At the HSE06 level, Va_N–Be_Al in AlN (charge +1, spin 1/2, about Cs symmetry, nucleus: N with 4 Al at 1.85 to 1.91 Å, 1.85 Å from the atom with the most spin, mean of 2 alike) shows a net p-electron spin within the atom's projector augmented-wave sphere of 0.018 electrons.

According to PBEsol on rescaled r2SCAN geometries, the P_i defect in cubic CoSi2 (Fm-3m) (P takes a site of Co and pushes that atom out, under 1 bar each of PH3 and H2, if no compound forms) (remark: not checked against measurements) has a log₁₀ solubility of P (P/host atomic ratio) at 100 °C of -9.8, a log₁₀ solubility of P (P/host atomic ratio) at 400 °C of -5.0 and a log₁₀ solubility of P (P/host atomic ratio) at 800 °C of -2.6.

At the HSE06 level, Va_Be–Cd_Be in wurtzite BeO (in the lowest form on its migration path) (remark: a rival form or path lies close; not checked against measurements) shows a relaxation volume for q = -2, E_F at the VBM of 20.1 Å³ and a ΔV_rel (q = -2, E_F = E_C) of 4.1 Å³.

According to r2SCAN+rVV10, the reaction O-InCl2* + H2O → O-InCl(OH)* + HCl (co-reactant's ligand exchange; following O-H* + InCl3 → O-InCl2* + HCl; the grafted In is bonded to one O and one OH of the surface) on hydroxylated bixbyite In2O3(111) surface with a bridging OH density of 3.4 nm⁻² (1.78 nm² cell) (remark: the saddle may be that of another motion) has a zero-point energy correction to the activation energy from the adsorbed state of -0.11 eV and a difference in zero-point energy between the transition state and the separated reactants of -0.04 eV.

At the HSE06 level, Sn_Ga–N_As in GaAs (in its lowest form at each charge) (remark: the pair may not be bound) shows a ΔE^f (q = +1, E_F = E_v, hydrostatic, ΔV/V_0 = -1.5%) of -124 meV, a ΔE^f (q = +1, E_F = E_v, hydrostatic, ΔV/V_0 = +1.5%) of 120 meV, a change in defect formation energy at -2% biaxial strain in the (001) plane, most favorable orientation, charge state +1, Fermi level at the VBM of -118 meV, a change in defect formation energy at +2% biaxial strain in the (001) plane, most favorable orientation, charge state +1, Fermi level at the VBM of 312 meV, a change in defect formation energy at -1% strain under uniaxial stress along [110] for charge state +1, most favorable orientation, Fermi level at the VBM of 10 meV and a change in defect formation energy at +1% strain under uniaxial stress along [110] for charge state +1, most favorable orientation, Fermi level at the VBM of 76 meV.

According to optB88-vdW//rev-vdW-DF2, the dissociation of adsorbed SiH4 into adsorbed SiH3 and H on Cl-precovered Rh(211) (5.6 Cl atoms per nm²) (1.07 nm² cell) (remark: the same calculation in rev-vdW-DF2 missed its lab check on clean surfaces' barriers; any barrier to entering the layer is left out; no saddle, as the path falls straight to the products; the top lies below the separated reactants or products) has a highest energy on the proposed pathway, relative to the vapor-phase reactant of -0.28 eV.

According to optB86b-vdW on r2SCAN geometries, the Pd_Ta defect in hexagonal Ta5N6 (P63/mcm) (the lowest of the inequivalent sites) (remark: not checked against measurements) has a heat of solution of palladium (references: bulk Pd and bulk Ta) of 3.56 eV.

At the transition-state theory on r2SCAN+rVV10 level, Co/Au(111) (single adatom, 1.5% biaxial tensile strain) (remark: not checked against measurements; only a scale, as the barrier is under 3 kT) shows a hopping rate per path in the easiest direction at 250 °C of 3.2e+11 s⁻¹ and a hopping rate per path in the easiest direction at 400 °C of 5.3e+11 s⁻¹.

At the PBEsol ΔSCF on r2SCAN+rVV10 geometries level, a surface O atom (bonded to H and Hf, and to Ge of the adsorbate; 0.1 Å below the adsorbate-free surface's top heavy atom; one of 2 alike) beside intact adsorbed GeCl4 on a-HfO2 (6.7 OH/nm²) (coverage 0.84 per nm²) (remark: its lab check passed, but had no case like this; one small patch, and a learned potential made the glass; at best metastable, as a reacted form is lower) shows an O 1s BE (vs. E_vac of the adsorbate-free surface, one-point calibration to experiment) of 536.65 eV and an O 1s BE shift from the substrate signal of 2.14 eV.

At the r2SCAN+rVV10 with PBEsol's Born charges and ε∞ level, (Be, Sb) co-doped rutile TiO2 with 1 Be and 2 Sb on Ti sites in 16 formula units (lowest arrangement found, stress-free, space group P1, the ideal rutile cell's axes a ≤ b, single domain at 0 K and fixed strain) (remark: this method missed its lab check; the rutile cell is partly reconstructed; the rutile cell can't hold a distortion that may lower it; the cell is polar, so this may be a frozen ferroelectric's response; undoped rutile TiO2 comes out much too soft) shows an average static dielectric constant of 108, an ε_a(0) of 89.3, an ε_b(0) of 89.9 and a static dielectric tensor component ε_cc of 144.

According to LAK on r2SCAN geometries, an O atom (bonded to 1 In, 1 Ga and 1 Zn; 3.15 Å from the defect) at interstitial H (charge -1; as H on metal; nearest metals Zn at 1.7 Å, Ga at 1.9 Å, Ga at 2.8 Å, In at 2.8 Å and Zn at 2.9 Å) in amorphous In-Ga-Zn oxide (In:Ga:Zn = 1:3:6) (remark: such values missed their lab check; a learned potential made the glass; usually not the lowest form at this charge) has a ¹⁷O QCC (C_Q) of 4.87 MHz.

According to harmonic transition-state theory on rev-vdW-DF2, the reaction Al(MeCp)Cl2* → Al(MeCp)Cl* + Cl* on Al-terminated D023-ZrAl3(110) (remark: this method missed its lab check on barriers) has a log10 of the rate constant of the forward reaction in s⁻¹ at 200 °C of 12.0, a log10 of the rate constant of the forward reaction in s⁻¹ at 300 °C of 12.2, a log10 of the rate constant of the forward reaction in s⁻¹ at 400 °C of 12.3, a log10 of the reverse reaction rate per site in s⁻¹ at unit coverages and 300 °C of 11.6 and a reactive sticking coefficient at 300 °C (log10) of 0.0.

According to r2SCAN+rVV10, an antipolar Pbca Hf0.5Zr0.5O2 (100) slab in vacuum (6 cation layers) (indexed on a 10.0 × 5.2 × 5.1 Å cell, Hf and Zr in alternate planes, with 1 × (O replaced by NH) on each face per 27 Å² cell) (remark: not checked against measurements; the bare film is only metastable) has an E_sub per O replaced by NH (referenced to the clean slab, NH3 consumed, H2O formed, negative if favored) of 1.184 eV.

According to LAK on r2SCAN geometries, an In atom (bonded to 5 O at 2.07 to 2.16 Å) in a-InZnO (In:Zn = 5:1) (defect-free, quenched sample 3) (remark: such values missed their lab check, which had only other elements; a learned potential made the glass) has a ¹¹⁵In quadrupolar coupling constant C_Q of 243 MHz.

At the r2SCAN+rVV10//rev-vdW-DF2 level, the reaction 82/5 CuAl(s) + Cu(dmap)2(g) → 29/15 Cu9Al4(s) + 2/3 Al2O3(s) + 4/3 Al4C3(s) + 2 AlN(s) + 6 CH4(g) (dmap: 1-dimethylamino-2-propoxide) (remark: this method missed its lab check, putting depositions too far uphill) shows a ΔE_elec of reaction of -18.02 eV, a thermodynamic driving force as ΔG of reaction at 200 °C, each gas at 1 bar of -21.56 eV, a thermodynamic driving force as ΔG of reaction at 300 °C, each gas at 1 bar of -22.15 eV and a thermodynamic driving force as ΔG of reaction at 400 °C, each gas at 1 bar of -22.75 eV.

At the LC-ωPBE-D3(BJ)/SMD//B3LYP-D4 level, the aqueous cleavage of the Si-O bond of SiF3-OSi(OH)3 (a cluster model of SiO2) by OH⁻ (no further explicit waters, etchant at 1 mol/L, associative path) (remark: this method missed its lab check; the change with temperature is unreliable; with so few waters the barrier may be far off) shows a base-10 logarithm of the per-bond Eyring rate in s⁻¹ at 80 °C and an etchant concentration of 1 mol L⁻¹ of -0.7.

At the DLPNO-CCSD(T)/CBS//B3LYP-D4 plus ωB97M-V/SMD solvation level, the aqueous reaction Si(NH2)(OH)2-NH2 + F⁻ + NH4⁺ (Si–N cleavage, silicon nitride cluster model) (3 further explicit waters, etchant at 1 mol/L, its parts already together, associative path) (remark: this method missed its lab check) shows a ΔG(separated reactants → reactant complex) at 25 °C of 27.3 kJ mol⁻¹, a free energy of the Si–F bond-forming transition state TS1 relative to the isolated reactants at 25 °C of 46.1 kJ mol⁻¹, a Gibbs energy change from the separated reactants to the first intermediate (adduct) at 25 °C of 30.5 kJ mol⁻¹, a second-intermediate free energy referenced to the free reactants (adduct, 25 °C) of -19.0 kJ mol⁻¹, a ΔG(separated reactants → Si-N cleavage TS3) at 25 °C of 1.1 kJ mol⁻¹ and a Gibbs free energy of the product complex relative to the separated reactants at 25 °C of -56.5 kJ mol⁻¹.

At the r2SCAN on r2SCAN+rVV10 geometries level, a C atom (in CH3; bonded to 3 H, and to Si of the surface) of reacted ZnMe2 (split into CH3ClZn (with Cl from the slab, with no bond to the surface) and CH3 (on Si)) on Cl-terminated Si(100)-(2×1) (one Cl per dimer atom) (coverage 0.85 per nm²) (remark: other products may be lower) shows a ground-state Bader charge of C of -0.75 e, a final-state partial charge on C from Bader analysis, including the charge of the core hole of -1.44 e and a core-hole-induced increase in the adsorbate's Bader electron count (overestimates CT) of 0.32.

At the harmonic transition-state theory on rev-vdW-DF2 level, the reaction Sc(Me-amd)Cp2* → Sc(CH3NC(CH3)NCH2)Cp2* + H* on Al/Sc-terminated Al3Sc(111) precovered with 2.0 (Cp) per nm² (2.03 nm² cell, Me-amd: N,N'-dimethylacetamidinate) (remark: this method missed its lab check on clean surfaces' barriers; may be too fast, as any rise to the separated fragments isn't counted) shows a log10 of the rate constant of the forward reaction in s⁻¹ at 200 °C of 1.3, a log10 of the rate constant of the forward reaction in s⁻¹ at 300 °C of 3.2 and a log10 of the rate constant of the forward reaction in s⁻¹ at 400 °C of 4.5.

At the RPBE on r2SCAN geometries level, one impact of a neutral 25 eV Cl atom on free monolayer of h-BN (incident along the normal, on a line that passes 0.71 Å from B at the top and 0.73 Å from N at the top, slab at 0 K, at the moment of the greatest force on the projectile) (remark: not checked against measurements; one trajectory, not a mean) shows a system potential energy measured from that of the unperturbed target and the free projectile of 12.23 eV.

According to r2SCAN-D4/SMD//B3LYP-D4, the aqueous oxidation of the Ge-Ge bond of GeH2(OH)-GeH3 (a cluster model of germanium) by H2O2 with F⁻ (3 further explicit waters, etchant at 1 mol/L, its parts already together, one-step oxidation) (remark: this method missed its lab check; ωB97M-V's barriers for Ge and SiGe are far above those from measured etch rates) has a ΔG‡(25 °C, largest rise from reactants or any earlier minimum) of 88.1 kJ mol⁻¹ and a log10(k_Eyring/s⁻¹) per bond at 25 °C with 1 mol/L pre-associated etchant of -2.6.

At the optB88-vdW//rev-vdW-DF2 level, the reaction Ir(EtCp)(CO)2* → Ir(cyclo[C(CHCH3)CHCHCHCH])(CO)2* + H* on Ir(111) precovered with 5.6 CO per nm² (1.61 nm² cell) (remark: the same calculation in rev-vdW-DF2 missed its lab check on clean surfaces' barriers; it binds differently on the clean surface) shows an E_TS(covered) − E_TS(clean), both relative to the gas phase of 1.12 eV.

At the r2SCAN-D4//ωB97X-D3(BJ) level, gaseous AlMe2(hmds) (name: (bis(trimethylsilyl)amido)dimethylaluminium) (remark: this method's mean absolute error is over its lab check's limit) shows an IE_v of 7.84 eV.

At the RPBE on r2SCAN geometries level, Nb on Ru's site in amorphous Ru80P20 (mean over sites) (remark: not checked against measurements; a learned potential made the glass) shows an E_sub with μ_Nb and μ_Ru set to the bulk elements of -1.14 eV.

According to PBEsol on rescaled r2SCAN geometries, a free-standing wire, 0.59 nm across and running along [100], of orthorhombic ZrSi2 (Cmcm) (6 atoms per repeat, as Zr2Si4, 300 K, current along the wire) (remark: not checked against measurements) has a ballistic Landauer conductance at μ − E_F = -0.2 eV of 5.21 G₀, a ballistic Landauer conductance at μ − E_F = -0.1 eV of 4.54 G₀, a ballistic Landauer conductance at μ − E_F = +0.1 eV of 2.48 G₀ and a ballistic Landauer conductance at μ − E_F = +0.2 eV of 2.05 G₀.

At the HSE06-D3//r2SCAN+rVV10 level, RuO4 adsorbed on fluorinated anatase TiO2(101), with 5.2 terminal F and 5.2 bridging F per nm² (coverage 0.86 per nm², intact) (remark: not checked against measurements) shows an E_slab+ads − E_slab − E_ads,free of -0.42 eV.

At the r2SCAN on HSE06 geometries level, Fe_Ga–F_O in β-Ga2O3 (charge 0, spin 2, on the O site with 3 Ga at a mean 1.91 Å and the Ga site with 6 O at a mean 2.00 Å, about C1 symmetry, nucleus: Ga with 4 O at 1.82 to 1.87 Å, 3.3 Å from the atom with the most spin) shows a ⁶⁹Ga nuclear quadrupole coupling eQV_zz/h of 17.6 MHz and a spin-up minus spin-down electron count in the atom's Voronoi cell of 0.005 electrons.

At the r2SCAN level, an O atom (bonded to 3 Ga and 1 Zn; to 3 Ga without the defect; 3.18 Å from the defect) at an O vacancy holding one H (charge +1; as H on metal; the missing O was bonded to 1 In, 1 Ga and 1 Zn; nearest metals Ga at 1.9 Å, In at 2.1 Å, Zn at 2.2 Å, Ga at 3.5 Å and Zn at 3.6 Å) in amorphous 1:4:1 indium-gallium-zinc oxide (remark: not checked against measurements; a learned potential made the glass; without the cell's charged background, about 0.2 eV higher per unit of positive charge; with the core hole its sign may differ) shows an initial-state contribution to the O 1s binding energy shift from the average over O atoms in the defect-free film of 0.45 eV and an initial-state O 1s core-level binding energy shift relative to the same atom in the defect-free structure of 0.38 eV.

According to harmonic transition-state theory on RPBE//rev-vdW-DF2, SiH3CH3* scission to SiH2CH3* + H* on Si-terminated PtSi (011) (axis convention b < a < c) precovered by 5.1 F nm⁻² (1.58 nm² cell) (remark: any barrier to entering the layer is left out) has a log10 of the reactive sticking probability at 300 °C, assuming no blocking by the layer of -11.2.

At the r2SCAN+rVV10//rev-vdW-DF2 level, the reaction MoCp2Cl2* → Mo(cyclo[CCHCHCHCH])CpCl2* + H* on Mo(110) precovered with 6.8 Cl per nm² (1.75 nm² cell) (remark: the same calculation in rev-vdW-DF2 missed its lab check on clean surfaces' barriers; an adsorbed state may be short-lived) shows a forward activation barrier from the adsorbed reactant of 0.72 eV.

At the LAK on r2SCAN geometries level, an In atom (bonded to 6 O; 3.69 Å from the defect) at an O vacancy holding one H (charge +1; as H on metal; the missing O was bonded to 3 In; nearest metals In at 2.1 Å, In at 2.2 Å, In at 2.9 Å, In at 3.7 Å and In at 3.7 Å) in amorphous In-Ga-Zn oxide (In:Ga:Zn = 4:1:1) (remark: such values missed their lab check, which had only other elements; a learned potential made the glass) shows a ¹¹⁵In quadrupolar coupling constant C_Q of 306 MHz.

According to harmonic transition-state theory on rev-vdW-DF2, the reaction Ni(CH2CHCH2)(Cp)* → Ni(CH2CHCH)(Cp)* + H* on Al/Ni-terminated NiAl(110) precovered with 5.3 CH3 per nm² (0.94 nm² cell) (remark: this method missed its lab check on clean surfaces' barriers; may be too fast, as any rise to the separated fragments isn't counted) has a log10 of the rate constant of the forward reaction in s⁻¹ at 200 °C of 2.0, a log10 of the rate constant of the forward reaction in s⁻¹ at 300 °C of 3.9, a log10 of the rate constant of the forward reaction in s⁻¹ at 400 °C of 5.2 and a log10 of the reactive sticking probability at 300 °C, assuming no blocking by the layer of -7.7.